Computed values

When the (010) face of ordered Hf0.5Zr0.5Se2 (space group P21/m) (film thickness 4.0 Å) is calculated with PBEsol, the ionization potential is 5.9 eV.